{"formula": "YAl3N4", "sg": "Cm", "case": "titanium-for-yttrium substitution (TiY), atomically ordered alloy", "xc": "DD-RSH-CAM", "remark": "a further charge may be stable; this method missed its lab check", "max. stable charge state q [e]": 1, "lowest value of q among the stable charge states [e]": 0.00}
{"formula": "surface reaction CH2C(CH)O* + O* ⟶ CH2C(C)O* + OH* on the Pt(111) slab", "xc": "r²SCAN+rVV10//rev-vdW-DF2", "remark": "not checked against measurements", "reaction energy with each species adsorbed separately [eV]": -0.02}
{"formula": "hydrogen interstitial near the heterointerface of an amorphous Al2O3 film on amorphous SiO2", "case": "depth of 0.3 Å in amorphous SiO2 from interface 2, 1 O neighbor(s) in charge state +1, 1 Al neighbor(s) in charge state -1", "xc": "HISS", "remark": "one site in one model; shallow levels aren't counted; its depth differs with its charge", "stable charge state q at EF = EV (amorphous Al2O3) [e]": 1, "stable charge q with the Fermi energy at the amorphous Al2O3 conduction-band edge [e]": -1}
{"formula": "aniline adsorbed on hydroxylated bixbyite In2O3(111), with 3.4 bridging OH per nm²", "case": "not dissociated, surface concentration 0.56E14 cm-2", "xc": "HSE06-D3//r²SCAN+rVV10", "remark": "not checked against measurements; a bond of the surface opens", "binding energy to the surface (negative if bound) [eV]": -1.77}
{"formula": "ZnO (P63mc) with La on 6.25% of the Zn sites (2.6×10²¹ cm⁻³)", "case": "periodic array of neutral dopants, at the undoped r2SCAN lattice, no spin-orbit coupling", "xc": "TASK on r²SCAN geometries", "remark": "not checked against measurements", "doping-induced shift of the lowest sublevel of the split valence band edge [eV]": -0.587, "lowest-sublevel spectral weight of the split valence band edge Ev [%]": 9, "shift of the second-lowest VBM sublevel (doped − undoped) [eV]": 0.055, "spectral weight w of the second-lowest-lying state split from the VB edge [%]": 73}
{"formula": "monoclinic ZrO2(-111), hydroxylated (4.5 bridging OH per nm²)", "case": "reaction [C5H13O2Si]* + Ru(EtCp)2 → EtCp* + [C5H13O2Si]Ru(EtCp)* (Ru(EtCp)2 = bis(ethylcyclopentadienyl)ruthenium) at a full inhibitor layer of trimethoxy(propyl)silane (bound by Si(nPr)(OMe)3 + H* → SiC5H13O2* + CH4O; 2.3 per nm²), 1.33 nm² supercell, gas pressure 10 Pa", "xc": "transition-state theory on ωB97M-V//r²SCAN+rVV10", "remark": "not checked against measurements; from a constrained structure, not a true saddle; the final products' energy is unknown; with estimated vibrations", "common logarithm of the net per-site reaction rate in s⁻¹ at 150 °C, competition from other reactions ignored": -55.4, "common logarithm of the net per-site reaction rate in s⁻¹ at 250 °C, competition from other reactions ignored": -45.1, "common logarithm of the net per-site reaction rate in s⁻¹ at 350 °C, competition from other reactions ignored": -38.2}
{"formula": "an isolated pair of neutral Be and Cs atoms", "case": "lowest electronic state found, spin-unrestricted", "xc": "scalar-relativistic ωB97M-V", "remark": "unlike r2SCAN's", "net number of unpaired electrons at 0.45 Å": 1, "net number of unpaired electrons at 0.5 Å": 1, "net number of unpaired electrons at 2 Å": 1}
{"formula": "amorphous phase of In-Ga-Zn-O with 1:1:4 cation stoichiometry", "case": "Zn atom (neighbours O at 1.93, 1.95, 2.01 and 2.19 Å; nearest metal Zn at 2.70 Å; 2.62 Å from the defect) at interstitial H (charge 0; as H on metal; nearest metals Zn at 1.8 Å, Zn at 2.0 Å, In at 2.4 Å, Zn at 2.6 Å and In at 3.0 Å)", "xc": "LAK on r²SCAN geometries", "remark": "a learned potential made the glass; the structure isn't a minimum in HSE06; this form is never the stable one in HSE06", "Ns↑ − Ns↓ in the atom's PAW sphere [electrons]": -0.003, "np↑ − np↓ within the atomic PAW sphere [electrons]": -0.003, "net spin of d character in the atom's projector augmented-wave sphere [electrons]": 0.002}
{"formula": "the reaction N2H4* + Br* → NH2NH* + HBr* on Mo(110)", "xc": "harmonic transition-state theory on rev-vdW-DF2", "remark": "this method missed its lab check on barriers; only an estimate, as no saddle converged", "200 °C forward rate constant per site at unit coverages, log10(k/s⁻¹)": -4.8, "300 °C forward rate constant per site at unit coverages, log10(k/s⁻¹)": -1.6, "400 °C forward rate constant per site at unit coverages, log10(k/s⁻¹)": 0.6, "log10(k_rev/s⁻¹) at 300 °C, per site at unit coverages": 8.3}
{"formula": "non-polar orthorhombic (Pbcn) HfO2 with La on 12.5% of the cation sites and Ta on 12.5% of the cation sites", "case": "stress-free, one quasi-random Hf24La4Ta4O64 cell", "xc": "r²SCAN+rVV10", "remark": "not checked against measurements", "theoretical energy band gap (counting any defect levels) [eV]": 4.34}
{"formula": "(100)-oriented β-ZrF4 surface", "case": "reaction Zr(CF3COO)2* + F* + CF3COOH(g) → Zr(CF3COO)3* + HF(g) at a top Zr atom (originally bonded to 6 F), lateral cell area of 1.54 nm²", "xc": "HSE06-D3(BJ)//r²SCAN+rVV10", "remark": "not checked against measurements", "ΔE_rxn for the ligand-uptake step [eV]": -0.14}
{"formula": "beta-Si3N4", "case": "carbon–hafnium defect pair (CSi–HfSi), charge +1, C1 symmetry, local vibrational mode: the highest of 3, mainly a stretch of N-C", "xc": "r²SCAN", "mode kinetic energy fraction on the defect C": 0.62, "fraction of the mode's kinetic energy on one N atom 1.35 Å from the defect C atom": 0.28, "fraction of the mode's kinetic energy on one N atom 1.38 Å from the defect C atom": 0.04, "vibration angle of the defect's C atom with respect to the c-axis [degrees]": 26}
{"formula": "the gas-phase abstraction NbF5 + CH3 → NbF4 + CH3F", "xc": "PBE0-D3(BJ)//ωB97X-D3(BJ)", "remark": "the same calculation in ωB97M-V missed its lab check on activation energies", "activation enthalpy at 298 K relative to the separated reactants on the doublet surface [kJ/mol]": 87.1}
{"formula": "added La atom in a-Ta2O5", "case": "defect charge +3, ensemble average over cells", "xc": "PBEsol on r²SCAN geometries", "remark": "not checked against measurements; a learned potential made the glass; a lower path may be missing", "barrier for 10 Å migration out of its deepest site [eV]": 3.12}
{"formula": "HfCp2Cl2 adsorbed on bare RuO2(110)", "case": "coverage 0.85 per nm², intact", "xc": "r²SCAN+rVV10", "remark": "the slab's magnetism is unchecked; the slab's magnetism is probably much exaggerated; at best metastable, as a reacted form is lower in r2SCAN+rVV10", "d_min(Cl_ads-Ru_surf) [Å]": 2.55, "largest Hf-Cl bond length change, adsorbed minus free molecule [Å]": 0.048, "largest Hf-C bond length change, adsorbed minus free molecule [Å]": -0.028}
{"formula": "amorphous SrTiO3", "case": "reaction Ti-O + H2O → Ti-OH + H-O of one molecule with one Ti-O bond, at one 1.87 Å bond picked as typical, with the attacked Ti bonded to 4 O, and the leaving O to 2 Ti and 2 Sr at angles of 89°, 91° and 136° to the bond", "xc": "r²SCAN on r²SCAN+rVV10 geometries", "remark": "not checked against measurements; a learned potential made the glass; other bonds change too; the search is unsure in glasses with a metal", "energy of the molecular precursor state relative to the gas-phase molecule plus the empty glass [eV]": 0.25}